With BLYP, we obtain for the (100) surface of Ni2AuZn (space group I-4m2) (5.6 Å film) (remark: doubtful) a work function of 4.3 eV.